Simulation summary

RhAl in Pm-3m, nickel atoms randomly occupying rhodium lattice sites, 2.8 per 100 lattice sites, or 6% of the Rh sites | r2SCAN on PBEsol geometries | rough proportion of the projected density of states (PDOS) at the Fermi energy due to rhodium 82 % | rough proportion of the projected density of states (PDOS) at the Fermi energy due to aluminum 5 % | rough proportion of the projected density of states (PDOS) at the Fermi energy due to nickel 12 %
PtAl2 in Fm-3m, aluminum atoms randomly occupying platinum lattice sites, 5.8 per 100 lattice sites, or 17% of the Pt sites | r2SCAN on PBEsol geometries | rough proportion of the projected density of states (PDOS) at the Fermi energy due to aluminum 36 % | rough proportion of the projected density of states (PDOS) at the Fermi energy due to platinum 64 %
Mo in Im-3m, randomly placed Zr atoms on Mo sites, 6.0 per 100 lattice sites | r2SCAN on PBEsol geometries | rough proportion of the projected density of states (PDOS) at the Fermi energy due to molybdenum 96 % | rough proportion of the projected density of states (PDOS) at the Fermi energy due to zirconium 4 %